Calculated properties

Within r2SCAN on r2SCAN+rVV10 geometries, intact adsorbed NbF5 on hydroxylated α-cristobalite SiO₂(101) (single silanols, 4.9 OH/nm²) (coverage 0.61 per nm²) is found to have a ΔVL on adsorption with respect to the adsorbate-free substrate of 0.22 eV.

Within r2SCAN on r2SCAN+rVV10 geometries, intact adsorbed AlMe2Cl on AlN(0001) slab with a mixed top termination of 75% Al–NH₂ and 25% Al–NH₃ (coverage 1.00 per nm²) (remark: the slab has an unscreened polarization field) is found to have a ΔVL on adsorption with respect to the adsorbate-free substrate of 1.52 eV.

Reacted ZrCl4 (split into Cl3Zr (on Hf and O) and Cl (on Hf)) on hydroxylated monoclinic HfO₂(-111) surface (2.3 terminal OH/nm², 2.3 bridging OH/nm²) (coverage 0.76 per nm²) was studied in r2SCAN on r2SCAN+rVV10 geometries (remark: other products may be lower), where its ΔVL on adsorption with respect to the adsorbate-free substrate equals 0.89 eV.

Intact adsorbed BCl3 on (NH₂ + H)/Si(100)-(2×1) (one pair per dimer, all NH₂ on one side of the row) (coverage 0.85 per nm²) was studied in r2SCAN on r2SCAN+rVV10 geometries, where its ΔVL on adsorption with respect to the adsorbate-free substrate equals 0.54 eV.

Within r2SCAN on r2SCAN+rVV10 geometries, the adsorbed product of the step N-AlEt2* + NH3 → N-AlEt(NH2)* + C2H6 (earlier: AlEt3 monomer binds at N-H and loses Et as C2H6) on β-Si₃N₄(0001) surface with 6.0 NH₂ and 6.0 NH groups per nm² (coverage 0.67 per nm²) (remark: the product may have lower forms) is found to have a ΔVL on adsorption with respect to the adsorbate-free substrate of 0.30 eV.

Within r2SCAN on r2SCAN+rVV10 geometries, intact adsorbed AlMe3 on hydroxylated (0001) surface of α-Al₂O₃ with a bridging OH density of 15.3 nm⁻² (coverage 0.73 per nm²) is found to have a ΔVL on adsorption with respect to the adsorbate-free substrate of 0.75 eV.

The adsorbed product of the step O-H* + HfCl4 → O-HfCl3* + HCl on Y₂O₃(111) (bixbyite, hydroxylated, bridging OH: 3.1 nm⁻²) (coverage 0.52 per nm²) was studied in r2SCAN on r2SCAN+rVV10 geometries (remark: the product may have lower forms), where its ΔVL on adsorption with respect to the adsorbate-free substrate equals 1.07 eV.

Reacted hexafluoroacetylacetone (enol) (split into C5HF6O2 (on Ga) and H (on O)) on amorphous InGaZnO₄ surface at a coverage of 6.9 OH per nm² (coverage 0.86 per nm²) was studied in r2SCAN on r2SCAN+rVV10 geometries (remark: one small patch, and a learned potential made the glass; the surface is metastable, as it has a lower form; other products may be lower), where its ΔVL on adsorption with respect to the adsorbate-free substrate equals 0.11 eV.

Reacted ClF3 (split into ClF (on O and Zr) and 2 × F (on Zr)) on clean monoclinic ZrO₂(-111) surface (coverage 0.75 per nm²) was studied in r2SCAN on r2SCAN+rVV10 geometries (remark: other products may be lower), where its ΔVL on adsorption with respect to the adsorbate-free substrate equals -0.06 eV.

Within r2SCAN on r2SCAN+rVV10 geometries, intact adsorbed HfF4 on OH-terminated 4H-SiC(0001) (one OH per surface Si atom) (coverage 1.02 per nm²) (remark: an idealized termination) is found to have a ΔVL on adsorption with respect to the adsorbate-free substrate of 1.67 eV.